Computed values

| crystal | case | theory | remark | stiffened longitudinal acoustic velocity along c [km/s] |
|---|---|---|---|---|
| wurtzite AlN doped with 25% Sc on the cation sites | (0001) film, εxx = εyy = 0%, single SQS cell (Al36Sc12N48) | DFT (PBEsol) | not checked against measurements | 9.02 |
| wurtzite ZnO with Mg on 50% of the cation sites, with the dopants filling whole columns along c | stress-free, Zn24Mg24O48 cell | DFT (PBEsol) | not checked against measurements | 6.93 |
| wurtzite Al0.75Sc0.25N with Ca on 6.25% of the cation sites and compensating vacancies on 2.08% of the N sites | stress-free, one quasi-random Al33Sc12Ca3N47 cell | DFT (PBEsol) | - | 8.54 |
| wurtzite Al0.75Sc0.25N with Ge on 12.5% of the cation sites and compensating vacancies on 4.17% of the cation sites | stress-free, one quasi-random Al28Sc12Ge6N48 cell | r2SCAN meta-GGA | - | 8.70 |
| wurtzite AlN doped with 33.3% In on the cation sites | (0001) film, εxx = εyy = -3%, single SQS cell (Al32In16N48) | r2SCAN meta-GGA | not checked against measurements | 8.93 |
| wurtzite AlN with 16.7% Mg and 16.7% Zr on the cation sublattice | (0001) film, εxx = εyy = +3%, single SQS cell (Al32Mg8Zr8N48) | r2SCAN+rVV10 | not checked against measurements | 8.23 |
| wurtzite GaN with 25% Zn and 25% Zr on the cation sublattice | fully relaxed Ga24Zn12Zr12N48 supercell, one special quasi-random structure | DFT-LDA | not checked against measurements | 6.32 |
| wurtzite Al0.67Sc0.33N doped with 16.7% Y on the cation sites | (0001) film, εxx = εyy = -2%, single SQS cell (Al24Sc16Y8N48) | DFT (PBEsol) | not checked against measurements | 7.64 |
| wurtzite Al0.75Sc0.25N in which Zn replaces 6.25% of the cations and 2.08% of the N sites are left vacant for charge compensation | fully relaxed Al33Sc12Zn3N47 supercell, one special quasi-random structure | DFT (PBEsol) | - | 8.63 |
| wurtzite AlN with 4.17% Li and 8.33% Si on the cation sublattice | fully relaxed Al42Si4Li2N48 supercell, one special quasi-random structure | r2SCAN+rVV10 | - | 11.12 |
| wurtzite AlN with In on 16.7% of the cation sites and Y on 16.7% of the cation sites | stress-free, one quasi-random Al32In8Y8N48 cell | r2SCAN meta-GGA | - | 8.19 |
| wurtzite AlN doped with 16.7% In on the cation sites | (0001) film, εxx = εyy = -1%, single SQS cell (Al40In8N48) | DFT-LDA | not checked against measurements | 9.65 |
| wurtzite AlN with 16.7% Mg and 16.7% Ti on the cation sublattice | (0001) film, εxx = εyy = -3%, single SQS cell (Al32Mg8Ti8N48) | r2SCAN meta-GGA | not checked against measurements | 10.22 |
| wurtzite ZnO doped with 25% Sr on the cation sites | fully relaxed Zn36Sr12O48 supercell, one special quasi-random structure | HSE06 hybrid DFT | not checked against measurements | 5.59 |
| wurtzite GaN doped with 16.7% Sc on the cation sites | (0001) film, εxx = εyy = 0%, single SQS cell (Ga40Sc8N48) | DFT (PBEsol) | not checked against measurements | 7.40 |
| wurtzite AlN with Mg on 4.17% of the cation sites and O on 4.17% of the anion sites | stress-free, one quasi-random Al46Mg2N46O2 cell | r2SCAN meta-GGA | - | 10.98 |
| scandium-doped wurtzite GaN (50% of cation sites) with dopants only in alternate basal planes | Ga24Sc24N48 supercell, zero stress | DFT-LDA | not checked against measurements | 6.86 |
| w-ZnO with 8.33% Se on the anion sublattice | Zn48O44Se4 supercell, zero stress | HSE06 hybrid DFT | not checked against measurements | 6.28 |
| wurtzite AlN with 8.33% Zn and 8.33% Zr on the cation sublattice | (0001) film, εxx = εyy = -3%, single SQS cell (Al40Zn4Zr4N48) | r2SCAN meta-GGA | not checked against measurements | 10.26 |
| wurtzite GaN with 25% Mg and 25% Sn on the cation sublattice | fully relaxed Ga24Mg12Sn12N48 supercell, one special quasi-random structure | DFT (PBEsol) | not checked against measurements; the gap is narrow, which makes responses unsure | 7.09 |
| wurtzite AlN with 8.33% Zn and 4.17% V on the cation sublattice | fully relaxed Al42Zn4V2N48 supercell, one special quasi-random structure | r2SCAN+rVV10 | - | 10.35 |
| wurtzite Ga0.75Sc0.25N doped with 4.17% Lu on the cation sites | fully relaxed Ga34Sc12Lu2N48 supercell, one special quasi-random structure | DFT-LDA | not checked against measurements | 6.90 |
| wurtzite GaN with B on 4.17% of the cation sites | (0001) film at +1% biaxial strain, one quasi-random Ga46B2N48 cell | DFT (PBEsol) | not checked against measurements | 7.96 |
| Zn0.67Mg0.33O (wurtzite), Sn content 2.08% of cation sites, compensating cation vacancies 2.08% of cation sites | fully relaxed Zn30Mg16SnO48 supercell, one special quasi-random structure | r2SCAN+rVV10 | not checked against measurements; linear only in small strains | 6.06 |
| wurtzite AlN with In on 12.5% of the cation sites and Y on 12.5% of the cation sites | stress-free, one quasi-random Al36In6Y6N48 cell | DFT-LDA | - | 8.55 |
| wurtzite Al0.83Sc0.17N with La on 16.7% of the cation sites | stress-free, one quasi-random Al32Sc8La8N48 cell | r2SCAN meta-GGA | - | 7.91 |
| wurtzite GaN with Sc on 8.33% of the cation sites | (0001) film at -2% biaxial strain, one quasi-random Ga44Sc4N48 cell | r2SCAN+rVV10 | not checked against measurements | 8.18 |
| wurtzite AlN doped with 8.33% B on the cation sites | (0001) film, εxx = εyy = +2%, single SQS cell (Al44B4N48) | r2SCAN meta-GGA | not checked against measurements | 10.84 |
| wurtzite Al0.67Sc0.33N doped with 16.7% Ga on the cation sites | (0001) film, εxx = εyy = -2%, single SQS cell (Al24Sc16Ga8N48) | r2SCAN+rVV10 | not checked against measurements | 8.70 |
| wurtzite Ga0.75Sc0.25N doped with 2.08% B on the cation sites | fully relaxed Ga35Sc12BN48 supercell, one special quasi-random structure | r2SCAN meta-GGA | not checked against measurements | 7.35 |
| wurtzite GaN with B on 8.33% of the cation sites | (0001) film at +2% biaxial strain, one quasi-random Ga44B4N48 cell | DFT (PBEsol) | not checked against measurements | 7.93 |
| wurtzite AlN doped with 16.7% Nd on the cation sites | fully relaxed Al40Nd8N48 supercell, one special quasi-random structure | r2SCAN meta-GGA | - | 8.71 |